LaIrIn$_{2}$(010) surface (space group Cmcm), film thickness 10.2 Å
functional: r2SCAN+SOC
vacuum work function: 3.10 eV

Zr$_{4}$AuGa (space group P4/mcc), neutral antisite zirconium on the gold sublattice (ZrAu), 24-atom cell, μ$_{i}$ = μ$_{i}$(pure element)
functional: vdW-DF-C09
remark: doubtful: it includes the strain energy of another functional's geometry
energy of formation: 1.31 eV

Ti$_{2}$SbTe$_{2}$ (space group R$\bar{3}$m), 2D sheet, thickness of 2 layers
functional: r2SCAN+D3(BJ)
vacuum work function: 4.82 eV

Y2Zn4GaAl3 (space group P-4m2), neutral Ga-on-Al antisite (4-fold site), 30-atom cell, from the pure elements
functional: HSE06
remark: doubtful: it includes the strain energy of another functional's geometry
energy of formation: -0.03 eV

PuIr$_{2}$Si$_{2}$(100) surface (space group P4/nmm), film thickness 4.1 Å
functional: optB86b-vdW+SOC
remark: not the ground state; doubtful: it includes the strain energy of another functional's geometry
E$_{surf}$: 1.95 J/m²

Mn$_{2}$FeSn$_{3}$ (space group Cmmm), aluminum substitutional on tin (AlSn) (site 1 of 2), 1/18 substitution
functional: LDA
remark: doubtful: it includes the strain energy of another functional's geometry
substitution energy E$_{sub}$: -0.20 eV

Ru4CuAl5, (110) film, about 9 Å thick ({310} on the underlying cubic axes), with Ni for the outermost Ru
functional: HSE12s
near-Fermi-level density of states (DOS, window half-width ≈ 0.2 eV): 0.290 states/eV per atom

Cr$_{12}$Ir$_{3}$Rh (space group Fm$\bar{3}$)
functional: SevenNet-l3i5 (machine-learned potential)
volume per atom: 12.5 Å³ per atom

CrMoAs$_{2}$(010) surface (space group Pmc2$_{1}$), film thickness 12.5 Å
functional: HSE06
computed bandgap: 0.00 eV

Co$_{3}$Al(110) surface (space group Fm$\bar{3}$m), film thickness 5.9 Å
functional: r²SCAN
magnetic moment: 1.19 μB/atom

Ba$_{4}$SbSe$_{2}$Br (space group I4/mmm), sulfur substitutional on selenium (SSe), 1/8 substitution
functional: GGA-PBEsol
substitution energy E$_{sub}$: -0.01 eV

Hf4GeSi (space group P4/mcc), (101) surface, 8.1 Å film
functional: HSE06
computed bandgap: 0.00 eV